Relaxed structures from a DFT study of the reaction O-H* + Ni(dmamp)2 → O-Ni(dmamp)* + Hdmamp (first ligand exchange; dmamp = 1-dimethylamino-2-methyl-2-propoxo) on α-cristobalite SiO2(101) with 4.9 single silanols per nm²

They can include metastable forms and reference structures, such as a clean host or a free molecule. Learned potentials proposed many of the starting structures, and made any amorphous part.

A slab (C6H29NNiO65Si32, net moment 2 μB), relaxed in r2SCAN+rVV10 with the first 40 atoms held:
134
Lattice="12.8567 0 0 -2.0524 12.6918 0 0 0 27.5" pbc="T T F"
H 7.08 2.814 6
H 3.353 5.987 6
H -0.375 9.16 6
H 8.755 12.333 6
H 1.73 0.184 6.474
H 10.859 3.357 6.474
H 7.132 6.53 6.474
H 3.405 9.703 6.474
O 5.86 1.102 7.332
O 2.133 4.275 7.332
O 11.262 7.448 7.332
O 7.535 10.621 7.332
Si 6.589 2.542 7.355
Si 2.862 5.715 7.355
Si -0.866 8.888 7.355
Si 8.264 12.061 7.355
Si 2.254 0.295 7.843
O 9.267 0.518 7.773
Si 11.383 3.467 7.843
O 5.539 3.691 7.773
Si 7.656 6.64 7.843
O 1.812 6.864 7.773
Si 3.929 9.813 7.843
O 10.941 10.037 7.773
O 0 2.816 7.898
O 9.129 5.989 7.898
O 5.402 9.162 7.898
O 1.675 12.335 7.898
Si 5.232 0.017 8.345
O 2.383 1.84 8.29
Si 1.505 3.19 8.345
O 11.512 5.013 8.29
Si 10.634 6.363 8.345
O 7.785 8.186 8.29
Si 6.907 9.536 8.345
O 4.058 11.358 8.29
O 7.806 2.577 8.414
O 4.078 5.75 8.414
O 0.351 8.923 8.414
O 9.481 12.096 8.414
Si 1.648 8.063 8.847
Si 10.783 11.241 8.849
Si 9.107 1.718 8.853
O 10.407 2.677 8.863
Si 5.376 4.891 8.859
O 6.681 5.844 8.865
O 2.951 9.019 8.866
O -0.772 12.195 8.864
O 5.222 0.674 9.818
O 1.539 3.866 9.801
O 10.638 6.986 9.835
O 6.936 10.165 9.828
O 8.941 1.127 10.348
O 1.423 7.478 10.335
O 5.178 4.338 10.369
O 10.618 10.674 10.354
O 0.155 2.151 11.206
Si 0.89 3.594 11.242
Si 4.644 0.421 11.298
O 9.233 5.341 11.331
Si 10.013 6.761 11.305
O 5.519 8.489 11.27
Si 6.299 9.912 11.286
O 1.857 11.662 11.311
O -0.163 4.763 11.596
O 5.268 11.102 11.632
O 3.583 1.569 11.706
O 9.012 7.975 11.658
Si 9.441 1.323 11.877
Si 5.674 4.509 11.904
Si 1.96 7.635 11.851
Si -1.737 10.882 11.878
O 3.434 7.008 11.997
O 10.937 0.753 12.102
O 7.143 3.876 12.101
O -0.262 10.256 12.112
O 5.862 0.484 12.349
O 9.524 2.889 12.262
O 2.072 3.65 12.337
O 5.792 6.062 12.339
O 2.107 9.198 12.252
O -1.592 12.444 12.272
Si 12.479 1.133 12.355
Si 8.679 4.258 12.406
O 11.206 6.781 12.397
Si 4.949 7.438 12.368
O 7.47 9.935 12.397
Si 1.294 10.578 12.366
O 8.44 0.498 12.835
Si 3.337 2.753 12.793
Si -0.356 5.884 12.753
O 0.936 6.858 12.832
Si 8.811 9.119 12.797
O 10.081 10.119 12.843
Si 5.072 12.226 12.793
O 4.651 3.699 12.87
O -0.152 1.845 13.808
O 8.79 4.842 13.917
O 5.119 8.069 13.858
O 1.598 11.157 13.879
H 4.899 8.999 13.995
H 0.774 1.893 14.099
O 2.861 2.171 14.223
H -0.436 4.221 14.239
H 9.666 5.104 14.225
O -0.671 5.154 14.172
O 4.715 11.58 14.203
O 8.673 8.49 14.281
H 0.898 11.538 14.427
H 7.869 7.994 14.462
H 3.252 1.417 14.741
H 6.341 2.307 14.778
H 7.817 1.354 15.024
Ni 3.2 12.254 15.04
C 6.994 1.856 15.527
O 3.684 0.208 15.765
H 7.394 2.648 16.171
N 6.238 0.871 16.328
H 4.921 2.474 16.547
H 5.814 12.276 16.584
H 2.601 2.446 16.772
C 3.858 0.709 17.09
C 5.147 1.547 17.076
C 7.177 0.154 17.206
H 1.757 1.03 17.417
C 2.683 1.605 17.461
H 2.624 11.488 17.723
H 7.742 0.865 17.822
H 4.587 12.165 17.86
H 0.906 11.69 18.031
C 1.866 12.207 18.04
H 5.481 1.809 18.087
H 2.797 1.994 18.475
H 2.083 12.52 19.064

A slab (C6H29NNiO65Si32), relaxed in r2SCAN+rVV10 with the first 40 atoms held:
134
Lattice="12.8567 0 0 -2.0524 12.6918 0 0 0 27.5" pbc="T T F"
H 7.08 2.814 6
H 3.353 5.987 6
H -0.375 9.16 6
H 8.755 12.333 6
H 1.73 0.184 6.474
H 10.859 3.357 6.474
H 7.132 6.53 6.474
H 3.405 9.703 6.474
O 5.86 1.102 7.332
O 2.133 4.275 7.332
O 11.262 7.448 7.332
O 7.535 10.621 7.332
Si 6.589 2.542 7.355
Si 2.862 5.715 7.355
Si -0.866 8.888 7.355
Si 8.264 12.061 7.355
Si 2.254 0.295 7.843
O 9.267 0.518 7.773
Si 11.383 3.467 7.843
O 5.539 3.691 7.773
Si 7.656 6.64 7.843
O 1.812 6.864 7.773
Si 3.929 9.813 7.843
O 10.941 10.037 7.773
O 0 2.816 7.898
O 9.129 5.989 7.898
O 5.402 9.162 7.898
O 1.675 12.335 7.898
Si 5.232 0.017 8.345
O 2.383 1.84 8.29
Si 1.505 3.19 8.345
O 11.512 5.013 8.29
Si 10.634 6.363 8.345
O 7.785 8.186 8.29
Si 6.907 9.536 8.345
O 4.058 11.358 8.29
O 7.806 2.577 8.414
O 4.078 5.75 8.414
O 0.351 8.923 8.414
O 9.481 12.096 8.414
Si 1.65 8.064 8.842
Si 9.104 1.717 8.86
O 10.407 2.674 8.865
Si 5.375 4.893 8.857
O 6.683 5.844 8.865
O 2.951 9.022 8.866
Si 10.784 11.238 8.853
O -0.773 12.196 8.865
O 5.204 0.702 9.802
O 1.505 3.85 9.812
O 10.666 6.98 9.834
O 6.95 10.181 9.819
O 1.441 7.465 10.325
O 8.92 1.147 10.363
O 5.165 4.359 10.37
O 10.645 10.651 10.357
O 5.57 8.47 11.242
Si 4.651 0.461 11.292
O 0.179 2.157 11.305
Si 0.903 3.606 11.285
O 9.277 5.307 11.32
Si 10.053 6.73 11.301
Si 6.316 9.911 11.272
O 1.874 11.696 11.318
O 9.026 7.93 11.641
O 5.264 11.076 11.623
O 3.592 1.593 11.731
O -0.143 4.779 11.656
Si 2.004 7.644 11.827
Si 9.426 1.29 11.899
Si 5.694 4.516 11.894
Si -1.715 10.853 11.887
O 7.165 3.876 12.032
O 3.477 7.012 11.979
O 10.927 0.721 12.069
O -0.221 10.264 12.143
O 2.17 9.215 12.187
O 5.905 0.526 12.293
O 2.121 3.695 12.334
Si 1.344 10.578 12.343
O -1.611 12.411 12.281
Si 12.458 1.102 12.396
O 9.497 2.844 12.35
Si 8.695 4.24 12.397
O 5.837 6.066 12.356
O 11.227 6.772 12.409
Si 4.99 7.441 12.355
O 7.503 9.94 12.372
Si 3.362 2.783 12.82
Si -0.301 5.925 12.799
O 0.98 6.912 12.83
Si 8.816 9.08 12.764
O 10.118 10.039 12.84
Si 5.038 12.203 12.78
O 8.445 0.428 12.854
O 4.692 3.713 12.879
O 5.159 8.118 13.829
O -0.269 1.724 13.888
O 8.893 4.821 13.906
O 1.671 11.114 13.884
H 4.833 9.021 13.956
H 8.737 5.758 14.063
O 4.579 11.517 14.144
H 0.618 1.979 14.178
O 8.563 8.376 14.213
O 2.918 2.231 14.263
O -0.426 5.3 14.284
H 11.689 4.711 14.446
H 0.944 11.453 14.442
H 7.635 8.357 14.475
H 3.207 1.393 14.728
H 6.071 2.194 14.728
H 7.574 1.25 14.876
Ni 3.013 12.172 14.91
C 6.739 1.683 15.42
O 3.497 0.098 15.622
N 5.999 0.608 16.131
H 7.122 2.4 16.153
H 5.593 12.008 16.233
H 4.73 2.218 16.582
H 2.422 2.184 16.867
C 4.922 12.513 16.922
C 3.675 0.421 16.997
C 4.96 1.244 17.016
H 1.575 0.706 17.35
H 2.427 11.134 17.397
C 2.5 1.274 17.462
H 4.401 11.779 17.53
H 7.535 0.499 17.574
H 0.724 11.328 17.786
C 1.694 11.826 17.816
H 5.379 1.397 18.015
H 2.609 1.546 18.514
H 1.948 12.026 18.859

A slab (C6H29NNiO65Si32, net moment 2 μB), relaxed in r2SCAN+rVV10 with the first 40 atoms held:
134
Lattice="12.8567 0 0 -2.0524 12.6918 0 0 0 27.5" pbc="T T F"
H 7.08 2.814 6
H 3.353 5.987 6
H -0.375 9.16 6
H 8.755 12.333 6
H 1.73 0.184 6.474
H 10.859 3.357 6.474
H 7.132 6.53 6.474
H 3.405 9.703 6.474
O 5.86 1.102 7.332
O 2.133 4.275 7.332
O 11.262 7.448 7.332
O 7.535 10.621 7.332
Si 6.589 2.542 7.355
Si 2.862 5.715 7.355
Si -0.866 8.888 7.355
Si 8.264 12.061 7.355
Si 2.254 0.295 7.843
O 9.267 0.518 7.773
Si 11.383 3.467 7.843
O 5.539 3.691 7.773
Si 7.656 6.64 7.843
O 1.812 6.864 7.773
Si 3.929 9.813 7.843
O 10.941 10.037 7.773
O 0 2.816 7.898
O 9.129 5.989 7.898
O 5.402 9.162 7.898
O 1.675 12.335 7.898
Si 5.232 0.017 8.345
O 2.383 1.84 8.29
Si 1.505 3.19 8.345
O 11.512 5.013 8.29
Si 10.634 6.363 8.345
O 7.785 8.186 8.29
Si 6.907 9.536 8.345
O 4.058 11.358 8.29
O 7.806 2.577 8.414
O 4.078 5.75 8.414
O 0.351 8.923 8.414
O 9.481 12.096 8.414
Si 1.65 8.065 8.845
Si 9.106 1.719 8.855
O 10.408 2.676 8.865
Si 5.375 4.893 8.857
O 6.682 5.843 8.865
O 2.952 9.022 8.865
Si 10.781 11.238 8.852
O -0.773 12.193 8.865
O 5.227 0.675 9.818
O 1.506 3.85 9.812
O 10.671 6.981 9.833
O 6.943 10.176 9.822
O 1.448 7.474 10.332
O 8.925 1.149 10.356
O 5.164 4.35 10.367
O 10.61 10.655 10.352
O 5.556 8.466 11.244
Si 4.643 0.424 11.296
O 0.184 2.149 11.3
Si 0.903 3.6 11.284
O 9.257 5.318 11.306
Si 10.047 6.733 11.295
Si 6.308 9.904 11.274
O 1.831 11.68 11.297
O 9.026 7.939 11.628
O 5.262 11.072 11.636
O 3.601 1.583 11.713
O -0.144 4.771 11.658
Si 1.994 7.657 11.842
Si 9.437 1.307 11.886
Si 5.693 4.504 11.892
Si -1.739 10.843 11.877
O 7.165 3.866 12.032
O 3.466 7.024 12.008
O 10.93 0.724 12.066
O -0.257 10.226 12.096
O 2.147 9.225 12.217
O 5.862 0.459 12.35
O 9.515 2.862 12.329
O 2.122 3.681 12.333
O 5.828 6.055 12.348
Si 1.294 10.58 12.348
O -1.612 12.4 12.279
Si 12.464 1.095 12.393
Si 8.694 4.247 12.387
O 11.214 6.758 12.411
Si 4.988 7.434 12.361
O 7.488 9.929 12.38
O 8.439 0.464 12.835
Si 3.366 2.766 12.804
Si -0.31 5.918 12.8
O 0.965 6.911 12.831
Si 8.805 9.072 12.764
O 10.095 10.044 12.845
Si 5.068 12.199 12.795
O 4.694 3.697 12.878
O 5.191 8.097 13.838
O -0.26 1.718 13.884
O 8.892 4.827 13.896
O 1.59 11.146 13.866
H 4.88 9.002 13.975
H 8.749 5.767 14.053
H 0.63 1.961 14.176
O 2.904 2.194 14.237
O 8.554 8.347 14.202
O 4.711 11.548 14.203
O -0.432 5.291 14.284
H 11.691 4.691 14.443
H 0.892 11.542 14.408
H 7.627 8.328 14.467
H 3.267 1.417 14.734
H 6.321 2.29 14.779
H 7.802 1.34 15.012
Ni 3.193 12.23 15.035
C 6.98 1.838 15.522
O 3.68 0.175 15.766
H 7.384 2.628 16.166
N 6.231 0.849 16.324
H 4.908 2.447 16.548
H 5.817 12.267 16.572
H 2.59 2.41 16.777
C 3.853 0.676 17.09
C 5.139 1.519 17.076
C 7.176 0.136 17.197
H 1.751 0.99 17.418
C 2.675 1.567 17.463
H 2.628 11.457 17.72
H 7.734 0.847 17.818
H 4.591 12.138 17.848
H 0.909 11.653 18.032
C 1.868 12.173 18.039
H 5.474 1.78 18.086
H 2.788 1.953 18.479
H 2.086 12.486 19.063

A slab (C6H29NNiO65Si32), relaxed in r2SCAN+rVV10 with the first 40 atoms held:
134
Lattice="12.8567 0 0 -2.0524 12.6918 0 0 0 27.5" pbc="T T F"
H 7.08 2.814 6
H 3.353 5.987 6
H -0.375 9.16 6
H 8.755 12.333 6
H 1.73 0.184 6.474
H 10.859 3.357 6.474
H 7.132 6.53 6.474
H 3.405 9.703 6.474
O 5.86 1.102 7.332
O 2.133 4.275 7.332
O 11.262 7.448 7.332
O 7.535 10.621 7.332
Si 6.589 2.542 7.355
Si 2.862 5.715 7.355
Si -0.866 8.888 7.355
Si 8.264 12.061 7.355
Si 2.254 0.295 7.843
O 9.267 0.518 7.773
Si 11.383 3.467 7.843
O 5.539 3.691 7.773
Si 7.656 6.64 7.843
O 1.812 6.864 7.773
Si 3.929 9.813 7.843
O 10.941 10.037 7.773
O 0 2.816 7.898
O 9.129 5.989 7.898
O 5.402 9.162 7.898
O 1.675 12.335 7.898
Si 5.232 0.017 8.345
O 2.383 1.84 8.29
Si 1.505 3.19 8.345
O 11.512 5.013 8.29
Si 10.634 6.363 8.345
O 7.785 8.186 8.29
Si 6.907 9.536 8.345
O 4.058 11.358 8.29
O 7.806 2.577 8.414
O 4.078 5.75 8.414
O 0.351 8.923 8.414
O 9.481 12.096 8.414
Si 1.647 8.063 8.844
Si 9.106 1.716 8.859
O 10.407 2.675 8.864
Si 5.376 4.892 8.86
O 6.682 5.844 8.865
O 2.95 9.019 8.868
Si 10.785 11.241 8.85
O -0.772 12.198 8.864
O 5.199 0.701 9.803
O 1.54 3.863 9.802
O 10.634 6.982 9.837
O 6.944 10.166 9.826
O 1.41 7.471 10.327
O 8.935 1.13 10.358
O 5.177 4.349 10.373
O 10.652 10.669 10.358
O 0.135 2.164 11.209
Si 0.883 3.601 11.242
Si 4.646 0.456 11.29
O 9.247 5.326 11.339
Si 10.013 6.754 11.309
O 5.523 8.488 11.26
Si 6.301 9.913 11.282
O 1.889 11.68 11.322
O -0.164 4.779 11.584
O 5.265 11.101 11.613
O 3.568 1.578 11.722
O 9.007 7.965 11.664
Si 1.96 7.626 11.837
Si 9.423 1.307 11.896
Si 5.665 4.524 11.912
Si -1.721 10.893 11.886
O 3.433 6.998 11.967
O 10.926 0.754 12.118
O 7.134 3.892 12.11
O 2.121 9.193 12.222
O -0.235 10.297 12.164
O 5.895 0.543 12.295
O 9.493 2.871 12.297
O 2.058 3.658 12.342
O -1.6 12.458 12.268
Si 12.467 1.144 12.36
Si 8.673 4.256 12.419
O 5.787 6.076 12.354
O 11.208 6.789 12.4
Si 4.938 7.449 12.361
O 7.475 9.937 12.392
Si 1.336 10.581 12.358
Si -0.354 5.89 12.749
Si 3.325 2.765 12.81
O 0.939 6.865 12.831
Si 8.816 9.121 12.793
O 10.091 10.117 12.834
Si 5.035 12.221 12.774
O 8.435 0.456 12.853
O 4.638 3.715 12.872
O -0.155 1.855 13.812
O 5.066 8.1 13.844
O 8.788 4.858 13.924
O 1.673 11.138 13.889
H 4.827 9.029 13.968
H 0.774 1.907 14.097
O 4.574 11.53 14.136
O 2.862 2.199 14.245
H -0.423 4.22 14.23
H 9.669 5.098 14.233
O -0.665 5.152 14.165
O 8.689 8.503 14.283
H 7.913 7.964 14.462
H 0.945 11.46 14.453
H 3.195 1.391 14.74
H 6.13 2.188 14.765
H 7.614 1.218 14.916
Ni 3.017 12.185 14.913
C 6.782 1.658 15.458
O 3.508 0.119 15.638
N 6.019 0.587 16.149
H 7.17 2.361 16.202
H 5.577 11.941 16.233
H 4.779 2.212 16.621
H 2.471 2.213 16.904
C 4.924 12.459 16.93
C 3.692 0.428 17.016
C 4.991 1.228 17.042
H 1.599 0.747 17.378
H 2.403 11.119 17.391
C 2.534 1.296 17.491
H 4.385 11.733 17.533
H 7.559 0.422 17.586
H 0.707 11.346 17.793
C 1.688 11.823 17.821
H 5.413 1.362 18.043
H 2.651 1.559 18.545
H 1.953 12.007 18.865

A slab (C6H29NNiO65Si32, net moment 2 μB), relaxed in r2SCAN+rVV10 with the first 40 atoms held:
134
Lattice="12.8567 0 0 -2.0524 12.6918 0 0 0 27.5" pbc="T T F"
H 7.08 2.814 6
H 3.353 5.987 6
H -0.375 9.16 6
H 8.755 12.333 6
H 1.73 0.184 6.474
H 10.859 3.357 6.474
H 7.132 6.53 6.474
H 3.405 9.703 6.474
O 5.86 1.102 7.332
O 2.133 4.275 7.332
O 11.262 7.448 7.332
O 7.535 10.621 7.332
Si 6.589 2.542 7.355
Si 2.862 5.715 7.355
Si -0.866 8.888 7.355
Si 8.264 12.061 7.355
Si 2.254 0.295 7.843
O 9.267 0.518 7.773
Si 11.383 3.467 7.843
O 5.539 3.691 7.773
Si 7.656 6.64 7.843
O 1.812 6.864 7.773
Si 3.929 9.813 7.843
O 10.941 10.037 7.773
O 0 2.816 7.898
O 9.129 5.989 7.898
O 5.402 9.162 7.898
O 1.675 12.335 7.898
Si 5.232 0.017 8.345
O 2.383 1.84 8.29
Si 1.505 3.19 8.345
O 11.512 5.013 8.29
Si 10.634 6.363 8.345
O 7.785 8.186 8.29
Si 6.907 9.536 8.345
O 4.058 11.358 8.29
O 7.806 2.577 8.414
O 4.078 5.75 8.414
O 0.351 8.923 8.414
O 9.481 12.096 8.414
Si 1.648 8.063 8.847
Si 10.783 11.241 8.849
Si 9.107 1.718 8.854
O 10.407 2.677 8.863
Si 5.376 4.891 8.859
O 6.681 5.844 8.865
O 2.951 9.019 8.866
O -0.772 12.195 8.864
O 5.222 0.673 9.818
O 1.538 3.866 9.801
O 10.638 6.986 9.835
O 6.938 10.164 9.828
O 8.941 1.127 10.348
O 1.422 7.478 10.335
O 5.178 4.338 10.369
O 10.617 10.674 10.354
O 0.153 2.152 11.207
Si 0.889 3.595 11.243
Si 4.642 0.421 11.298
O 9.232 5.341 11.33
Si 10.012 6.761 11.305
O 5.517 8.49 11.269
Si 6.298 9.913 11.285
O 1.854 11.664 11.311
O -0.164 4.764 11.596
O 5.268 11.103 11.628
O 3.583 1.571 11.706
O 9.011 7.976 11.658
Si 9.44 1.324 11.878
Si 5.673 4.51 11.905
Si 1.959 7.636 11.851
Si -1.738 10.882 11.877
O 3.433 7.008 11.998
O 10.935 0.753 12.105
O 7.142 3.878 12.101
O -0.263 10.256 12.113
O 9.523 2.889 12.263
O 2.07 3.651 12.337
O 5.792 6.064 12.339
O 2.107 9.199 12.251
O -1.593 12.444 12.271
O 5.86 0.483 12.35
Si 12.478 1.134 12.356
Si 8.679 4.259 12.407
O 11.205 6.782 12.397
Si 4.948 7.439 12.368
O 7.469 9.935 12.398
Si 1.293 10.578 12.365
O 8.437 0.498 12.836
Si 3.337 2.754 12.794
Si -0.357 5.885 12.752
O 0.935 6.86 12.832
Si 8.809 9.119 12.796
O 10.079 10.12 12.843
Si 5.071 12.225 12.792
O 4.65 3.701 12.87
O -0.151 1.844 13.809
O 8.791 4.845 13.917
O 5.118 8.071 13.857
O 1.597 11.155 13.879
H 4.902 9.003 13.992
H 0.776 1.893 14.098
O 2.86 2.171 14.222
H -0.434 4.223 14.24
H 9.668 5.104 14.224
O -0.671 5.155 14.172
O 4.716 11.573 14.2
O 8.673 8.49 14.281
H 0.898 11.547 14.421
H 7.874 7.988 14.46
H 3.255 1.42 14.743
H 6.399 2.266 14.827
Ni 3.201 12.236 15.044
H 7.852 1.279 15.079
C 7.034 1.794 15.578
O 3.688 0.211 15.761
H 7.443 2.57 16.235
N 6.248 0.816 16.36
H 4.963 2.444 16.581
H 5.794 12.185 16.619
H 2.642 2.463 16.779
C 3.857 0.696 17.092
C 5.163 1.506 17.103
C 7.162 0.07 17.239
H 1.759 1.059 17.397
C 2.697 1.613 17.459
H 2.575 11.452 17.717
H 7.734 0.76 17.871
H 4.55 12.084 17.879
H 0.857 11.687 18.003
C 1.828 12.183 18.031
H 5.49 1.75 18.121
H 2.806 1.987 18.479
H 2.037 12.481 19.061

A slab (C6H29NNiO65Si32), relaxed in r2SCAN+rVV10 with the first 40 atoms held:
134
Lattice="12.8567 0 0 -2.0524 12.6918 0 0 0 27.5" pbc="T T F"
H 7.08 2.814 6
H 3.353 5.987 6
H -0.375 9.16 6
H 8.755 12.333 6
H 1.73 0.184 6.474
H 10.859 3.357 6.474
H 7.132 6.53 6.474
H 3.405 9.703 6.474
O 5.86 1.102 7.332
O 2.133 4.275 7.332
O 11.262 7.448 7.332
O 7.535 10.621 7.332
Si 6.589 2.542 7.355
Si 2.862 5.715 7.355
Si -0.866 8.888 7.355
Si 8.264 12.061 7.355
Si 2.254 0.294 7.843
O 9.266 0.518 7.774
Si 11.383 3.467 7.843
O 5.539 3.691 7.774
Si 7.656 6.64 7.843
O 1.812 6.864 7.774
Si 3.929 9.813 7.843
O 10.942 10.037 7.774
O 0 2.816 7.898
O 9.129 5.989 7.898
O 5.402 9.162 7.898
O 1.675 12.335 7.898
Si 5.232 0.017 8.345
O 2.383 1.84 8.29
Si 1.505 3.19 8.345
O 11.512 5.013 8.29
Si 10.634 6.363 8.345
O 7.785 8.186 8.29
Si 6.907 9.536 8.345
O 4.058 11.358 8.29
O 7.806 2.577 8.414
O 4.078 5.75 8.414
O 0.351 8.923 8.414
O 9.48 12.096 8.414
Si 9.102 1.717 8.844
O 10.409 2.669 8.868
Si 5.381 4.893 8.851
O 6.682 5.85 8.863
Si 1.649 8.06 8.856
O 2.953 9.016 8.866
Si 10.772 11.25 8.857
O -0.764 12.178 8.867
O 1.581 3.799 9.831
O 10.69 6.997 9.826
O 6.966 10.162 9.828
O 5.229 0.625 9.85
O 8.873 1.111 10.321
O 1.457 7.447 10.34
O 5.222 4.316 10.351
O 10.455 10.838 10.394
O 0.298 1.943 11.183
O 9.346 5.21 11.196
O 5.594 8.404 11.208
Si 4.686 0.303 11.344
Si 0.969 3.425 11.27
Si 10.088 6.647 11.275
Si 6.347 9.837 11.275
O 1.909 11.55 11.303
O -0.137 4.551 11.622
O 9.05 7.813 11.681
O -0.319 10.165 11.719
O 5.303 10.996 11.667
O 10.967 0.576 11.84
Si 9.482 1.232 11.811
O 3.647 1.452 11.822
Si 5.76 4.474 11.87
Si 1.961 7.581 11.874
Si 11.088 10.826 11.877
O 3.469 7.028 12.045
O 7.242 3.86 12.058
O 9.617 2.786 12.241
Si 12.431 1.05 12.331
Si 8.796 4.176 12.327
O 5.858 6.029 12.307
Si 5.005 7.399 12.341
O 1.993 9.123 12.331
Si 1.159 10.513 12.316
O 5.915 0.343 12.398
O 2.123 3.485 12.394
O 11.269 6.633 12.377
O 7.529 9.842 12.382
O -1.588 12.339 12.59
Si -0.307 5.709 12.743
O 8.512 0.43 12.82
O 4.747 3.667 12.824
O 0.988 6.676 12.808
Si 8.833 8.979 12.78
Si 5.159 12.155 12.791
Si 3.463 2.693 12.857
O 10.118 9.969 12.851
O 12.337 1.953 13.662
O 9.011 4.866 13.793
O 5.152 8.129 13.798
O 1.018 11.089 13.778
H -0.521 4.007 14.121
H 9.92 4.838 14.124
O -0.648 4.969 14.157
H 6.043 8.124 14.171
O 8.513 8.302 14.228
H 8.77 7.378 14.323
H 4.872 10.52 14.251
O 4.987 11.477 14.256
O 3.296 2.231 14.398
H -0.001 1.558 14.451
Ni -0.164 12.247 14.486
H 2.419 1.95 14.721
O 0.972 0.912 15.292
H 2.584 11.547 15.417
H 4.312 0.564 15.749
H 0.921 9.906 15.767
H 10.627 11.4 16.135
C 2.118 12.239 16.108
N 0.662 11.946 16.177
H 11.525 0.006 16.39
C 0.486 10.52 16.55
C 0.709 0.624 16.662
H -0.569 10.288 16.66
C 10.406 12.269 16.758
H 12.209 2.273 16.921
H 2.543 12.127 17.111
C 2.065 0.162 17.182
H 1.048 2.682 17.231
H 2.705 1.04 17.27
C 0.286 1.911 17.356
H 0.997 10.343 17.502
H 10.252 11.939 17.788
H -0.029 12.35 18.152
H 0.121 1.746 18.422

A slab (C6H29NNiO65Si32), relaxed in r2SCAN+rVV10 with the first 40 atoms held:
134
Lattice="12.8567 0 0 -2.0524 12.6918 0 0 0 27.5" pbc="T T F"
H 7.08 2.814 6
H 3.353 5.987 6
H -0.375 9.16 6
H 8.755 12.333 6
H 1.73 0.184 6.474
H 10.859 3.357 6.474
H 7.132 6.53 6.474
H 3.405 9.703 6.474
O 5.86 1.102 7.332
O 2.133 4.275 7.332
O 11.262 7.448 7.332
O 7.535 10.621 7.332
Si 6.589 2.542 7.355
Si 2.862 5.715 7.355
Si -0.866 8.888 7.355
Si 8.264 12.061 7.355
Si 2.254 0.294 7.843
O 9.266 0.518 7.774
Si 11.383 3.467 7.843
O 5.539 3.691 7.774
Si 7.656 6.64 7.843
O 1.812 6.864 7.774
Si 3.929 9.813 7.843
O 10.942 10.037 7.774
O 0 2.816 7.898
O 9.129 5.989 7.898
O 5.402 9.162 7.898
O 1.675 12.335 7.898
Si 5.232 0.017 8.345
O 2.383 1.84 8.29
Si 1.505 3.19 8.345
O 11.512 5.013 8.29
Si 10.634 6.363 8.345
O 7.785 8.186 8.29
Si 6.907 9.536 8.345
O 4.058 11.358 8.29
O 7.806 2.577 8.414
O 4.078 5.75 8.414
O 0.351 8.923 8.414
O 9.48 12.096 8.414
Si 9.102 1.718 8.845
Si 5.381 4.894 8.849
O 10.409 2.669 8.867
O 6.681 5.851 8.863
Si 1.649 8.061 8.856
O 2.953 9.017 8.865
Si 10.773 11.246 8.854
O -0.768 12.182 8.866
O 1.574 3.802 9.832
O 10.688 7.001 9.824
O 6.962 10.168 9.825
O 5.225 0.621 9.852
O 8.863 1.131 10.328
O 5.22 4.319 10.348
O 1.455 7.455 10.343
O 10.49 10.776 10.377
O 0.242 1.996 11.201
O 9.321 5.238 11.197
O 5.542 8.446 11.201
Si 4.664 0.331 11.345
Si 0.945 3.458 11.272
Si 10.068 6.673 11.27
Si 6.319 9.865 11.267
O 1.856 11.593 11.332
O -0.142 4.606 11.613
O 5.293 11.046 11.641
O 9.026 7.843 11.656
Si 9.453 1.27 11.824
O 3.643 1.509 11.794
O 10.932 0.616 11.874
Si 5.749 4.508 11.867
Si 1.954 7.604 11.878
O -0.322 10.171 11.852
Si 11.073 10.828 11.882
O 7.223 3.885 12.076
O 3.453 7.028 12.06
Si 12.412 1.059 12.339
O 9.597 2.824 12.253
Si 8.776 4.213 12.336
O 5.858 6.068 12.278
Si 4.987 7.426 12.336
O 2.016 9.149 12.319
O 5.881 0.362 12.412
O 2.095 3.513 12.405
O 11.24 6.664 12.383
O 7.49 9.853 12.385
Si 1.179 10.535 12.372
O -1.633 12.352 12.507
Si -0.326 5.752 12.743
O 8.47 0.479 12.83
Si 3.45 2.734 12.844
O 4.719 3.727 12.824
O 0.963 6.726 12.818
Si 8.801 8.993 12.771
O 10.077 9.989 12.849
Si 5.136 12.182 12.787
O 12.38 1.913 13.711
O 8.993 4.912 13.798
O 5.143 8.147 13.797
O 1.156 11.095 13.858
H -0.509 4.048 14.138
H 9.903 4.886 14.127
O -0.665 5.006 14.155
H 6.04 8.156 14.155
O 8.481 8.295 14.209
H 4.847 10.522 14.221
O 4.982 11.477 14.241
H 8.731 7.367 14.29
O 3.309 2.239 14.378
H 0.056 1.528 14.476
Ni 0.067 12.284 14.64
H 2.431 2.008 14.736
O 1.105 0.917 15.378
H 2.818 11.652 15.566
H 4.533 0.678 15.826
H 1.188 10.011 16.075
C 2.366 12.37 16.242
N 0.922 12.064 16.38
H 10.871 11.46 16.45
H 11.752 0.058 16.66
C 0.93 0.738 16.784
C 0.772 10.666 16.836
H 12.404 2.375 16.978
H -0.277 10.428 16.989
C 10.659 12.371 17.015
H 1.245 2.84 17.181
H 2.842 12.314 17.227
C 2.317 0.347 17.302
H 2.937 1.245 17.301
C 0.507 2.065 17.397
H 1.312 10.534 17.781
H 10.563 12.118 18.073
H 0.244 12.633 18.319
H 0.392 1.981 18.48
